Simulation summary

Within r2SCAN meta-GGA, SrPt2Au3 [P6/mmm] is found to have a single-crystal elastic constant C11 of 168 GPa, a single-crystal elastic constant C12 of 92.4 GPa, a single-crystal elastic constant C13 of 105 GPa, a single-crystal elastic constant C33 of 245 GPa and a single-crystal elastic constant C44 of 49.0 GPa.
PbTiO<sub>3</sub> [C2/c, #15] was studied in r2SCAN meta-GGA, where its single-crystal elastic constant C11 equals 88.8 GPa, its single-crystal elastic constant C12 equals 24.1 GPa, its single-crystal elastic constant C13 equals 20.3 GPa, its single-crystal elastic constant C22 equals 44.9 GPa, its single-crystal elastic constant C23 equals 18.1 GPa and its single-crystal elastic constant C33 equals 164 GPa.